First-principles data

Crystal & Case & Method & Result \\
\hline
N2H4 adsorbed on chlorinated monoclinic HfO2(-111), with 2.3 terminal Cl and 6.9 bridging Cl per nm² & coverage 0.76 per nm², intact & r2SCAN+rVV10 & net Bader charge on the adsorbate 0.12 e; vacuum level shift on adsorption -0.26 eV \\
cyclo[CH2CH2CHCHCH] adsorbed on Mo/Si-terminated tetragonal MoSi2(110) & - & rev-vdW-DF2 & net Bader charge on the adsorbate -1.33 e; work function change on adsorption (one adsorbate per 1.25 nm²) -0.39 eV; highest harmonic wavenumber of the adsorbate 3016 cm-1 \\